| Compound | Symmetry | Case | Method | Result |
|---|---|---|---|---|
| ordered PtS0.5Se1.5 | #10 | -4.5% uniaxial strain along [010] | PBE+D3(BJ) | longest distance from S to its first shell of neighbours 2.419 Å; mean transverse strain 2.062 % |
| Ni2OSI2 | Pmm2 | - | rev-vdW-DF2 | longest distance from S to its first shell of neighbours 2.352 Å |
| Ag5SbS4 | #36 | -2% biaxial strain in the (010) plane | GGA-PBEsol | longest distance from S to its first shell of neighbours 2.859 Å; strain normal to the (010) plane 2.508 % |
| ordered AgMg0.5Hg0.5AsS3 | #1 | +1.5% uniaxial strain along [100] | r²SCAN | longest distance from S to its first shell of neighbours 2.893 Å; mean transverse strain -0.473 % |
| BiCu2S3 | #14 | -0.75% uniaxial strain along [100] | GGA-PBEsol | longest distance from S to its first shell of neighbours 2.283 Å; mean transverse strain 0.235 % |
| PdSeS | #14 | -2% uniaxial strain along [001] | rev-vdW-DF2 | longest distance from S to its first shell of neighbours 2.365 Å; mean transverse strain 1.384 % |
| Mo2WZrS8 | #25 | -2% uniaxial strain along [100] | PBE+D3(BJ) | longest distance from S to its first shell of neighbours 2.557 Å; mean transverse strain 0.361 % |
| orthorhombic GeS | Pnma | -0.5% biaxial strain in the (100) plane | rev-vdW-DF2 | longest distance from S to its first shell of neighbours 2.462 Å; strain normal to the (100) plane 0.141 % |